| Compound | Space group | Functional | Result |
|---|---|---|---|
| Zn3InAlO6 | R3m | r2SCAN | density ρ 5.72 g/cm^3; decomposition energy ΔE_d (compound minus competing phases) 34 meV atom⁻¹; cohesive energy 4.53 eV atom⁻¹ |
| Pd4Zn | R-3m | r2SCAN | density ρ 11.14 g/cm^3; decomposition energy ΔE_d (compound minus competing phases) 77 meV atom⁻¹; cohesive energy 3.79 eV atom⁻¹; Fermi-level density of states 0.72 per eV per atom |
| YHg | Pm-3m | r2SCAN | density ρ 9.45 g/cm^3; decomposition energy ΔE_d (compound minus competing phases) -50 meV atom⁻¹; cohesive energy 2.88 eV atom⁻¹; Fermi-level density of states 0.67 per eV per atom |
| YSc3S6 | P21/m | r2SCAN+rVV10 | density ρ 3.43 g/cm^3; decomposition energy ΔE_d (compound minus competing phases) 14 meV atom⁻¹; cohesive energy 5.80 eV atom⁻¹ |
| ZrNiSi | Pnma | r2SCAN | density ρ 6.63 g/cm^3; decomposition energy ΔE_d (compound minus competing phases) -36 meV atom⁻¹; cohesive energy 5.94 eV atom⁻¹; Fermi-level density of states 0.16 per eV per atom |
| Sc2Al | P63/mmc | r2SCAN | density ρ 3.04 g/cm^3; decomposition energy ΔE_d (compound minus competing phases) -19 meV atom⁻¹; cohesive energy 4.25 eV atom⁻¹; Fermi-level density of states 0.90 per eV per atom |
| B2 TaW | - | r2SCAN | density ρ 18.03 g/cm^3; decomposition energy ΔE_d (compound minus competing phases) 9 meV atom⁻¹; cohesive energy 8.06 eV atom⁻¹; Fermi-level density of states 0.78 per eV per atom |
| Th2NiSi3 | P-6m2 | r2SCAN | density ρ 8.47 g/cm^3; decomposition energy ΔE_d (compound minus competing phases) 67 meV atom⁻¹; cohesive energy 5.90 eV atom⁻¹; Fermi-level density of states 0.27 per eV per atom |
| Zr5Si2Sb2 | Cmce | r2SCAN | density ρ 6.67 g/cm^3; decomposition energy ΔE_d (compound minus competing phases) -14 meV atom⁻¹; cohesive energy 5.69 eV atom⁻¹; Fermi-level density of states 0.48 per eV per atom |
| Na4PbO4 | P-1 | r2SCAN | density ρ 4.34 g/cm^3; decomposition energy ΔE_d (compound minus competing phases) 22 meV atom⁻¹; cohesive energy 3.49 eV atom⁻¹ |
| Ga2SeS | P-3m1 | r2SCAN+rVV10 | density ρ 4.51 g/cm^3; decomposition energy ΔE_d (compound minus competing phases) 11 meV atom⁻¹; cohesive energy 3.67 eV atom⁻¹ |
| Ba6Ti7Ta9O42 | P3 | r2SCAN | density ρ 6.80 g/cm^3; decomposition energy ΔE_d (compound minus competing phases) 7 meV atom⁻¹; cohesive energy 7.00 eV atom⁻¹; Fermi-level density of states 0.08 per eV per atom |
| CrTi4N5 | I4/m | r2SCAN | density ρ 5.55 g/cm^3; decomposition energy ΔE_d (compound minus competing phases) 28 meV atom⁻¹; cohesive energy 6.32 eV atom⁻¹; Fermi-level density of states 0.45 per eV per atom |
| Y3InC | Pm-3m | r2SCAN | density ρ 5.49 g/cm^3; decomposition energy ΔE_d (compound minus competing phases) -109 meV atom⁻¹; cohesive energy 5.17 eV atom⁻¹; Fermi-level density of states 0.07 per eV per atom |
| BaGe2O5 | C2/c | r2SCAN | density ρ 4.51 g/cm^3; decomposition energy ΔE_d (compound minus competing phases) 39 meV atom⁻¹; cohesive energy 5.23 eV atom⁻¹ |
| Ba2CuS3 | Cmcm | r2SCAN | density ρ 4.33 g/cm^3; decomposition energy ΔE_d (compound minus competing phases) 108 meV atom⁻¹; cohesive energy 4.42 eV atom⁻¹; Fermi-level density of states 0.34 per eV per atom |